Computed values

formula  space group  case  theory  surface energy averaged over both terminations [J/m^2]  mean tensile surface stress averaged over in-plane directions [N/m]
(011) Al6CoFe5 surface  P2/m, #10  outermost layer a half-occupied layer of Fe, subsurface Al and Fe and, on the other side, outermost layer a half-occupied layer of Fe, subsurface Al  DFT-r2SCAN  2.22  1.4
(001) Pt6HfMg surface  P4/mmm, #123  outermost layer MgPt, subsurface 2 Pt and, on the other side, outermost layer 2 Pt, subsurface HfPt  DFT-r2SCAN  1.97  1.3